Simulation summary

Formula	Space group	Theory	Result	experiment
KTlAg2S2	Pm	DFT-HSE06	calculated minimum direct band gap 2.03 eV	-
RbZn4SbAs2	R-3m	DFT-HSE06	calculated minimum direct band gap 0.62 eV	-
LiFeF4	#65	PBE0	calculated minimum direct band gap 5.60 eV; density ρ 3.47 g cm⁻³	-
CsAsF6	#216	DFT-HSE06	calculated minimum direct band gap 8.55 eV; density ρ 2.72 g cm⁻³; decomposition energy (negative if stable) 15 meV per atom	-
Be2CrF6	#14	r2SCAN+U+rVV10	calculated minimum direct band gap 3.42 eV	-
Rb2SbCl6	#123	HSEsol	calculated minimum direct band gap 1.07 eV; calculated Eg (with SOC) 0.69 eV; density ρ 3.16 g cm⁻³; decomposition energy (negative if stable) 1 meV per atom	-
Na2PtS3	#12	DFT-HSE06	calculated minimum direct band gap 2.33 eV; density ρ 4.88 g cm⁻³; decomposition energy (negative if stable) 29 meV per atom	-
BiTeI	Pnma	DFT-HSE06	calculated minimum direct band gap 1.77 eV	BiTeI (P-3m1): band gap 0.38 eV
Al2VO4(PO4)	#38	r2SCAN+U	calculated minimum direct band gap 3.74 eV	-
CdInS2Cl	#156	vdW-DF-cx	calculated minimum direct band gap 1.55 eV	-
La2Cm4O9	P31m	DFT-HSE06	calculated minimum direct band gap 4.77 eV	-
KCN	P4mm	DFT-HSE06	calculated minimum direct band gap 6.23 eV	-
RbSn2IF4	#38	DFT-HSE06	calculated minimum direct band gap 3.83 eV; density ρ 4.33 g cm⁻³	-
CrF2	#14	r2SCANh	calculated minimum direct band gap 3.01 eV; density ρ 3.84 g cm⁻³	density 3.79 g/cm³ (monoclinic)
LiBi2SbO6	R3	DFT-HSE06	calculated minimum direct band gap 4.62 eV; density ρ 7.86 g cm⁻³; decomposition energy (negative if stable) 39 meV per atom	-
BiF3	P63/mmc	DFT-HSE06	calculated minimum direct band gap 6.80 eV	-
CuP2	#14	DFT-HSE06	calculated minimum direct band gap 1.56 eV	-
Rb2LiInF6	#225	DFT-HSE06	calculated minimum direct band gap 7.79 eV; density ρ 4.46 g cm⁻³; decomposition energy (negative if stable) -1 meV per atom	-
LiLuW2O8	C2/c	DFT-HSE06	calculated minimum direct band gap 5.25 eV; density ρ 7.77 g cm⁻³; decomposition energy (negative if stable) 27 meV per atom	-
Ba3Pt3F16	P-1	DFT-HSE06	calculated minimum direct band gap 3.17 eV	-
AlTeBr	P21/c	DFT-HSE06	calculated minimum direct band gap 3.63 eV	-
PdS2Br6	#5	DFT-HSE06	calculated minimum direct band gap 2.58 eV	-
Tl2AgAlF6	#225	PBE0	calculated minimum direct band gap 5.75 eV; density ρ 6.90 g cm⁻³	-
MnSiF6	P63/m	r2SCAN+U	calculated minimum direct band gap 5.95 eV	-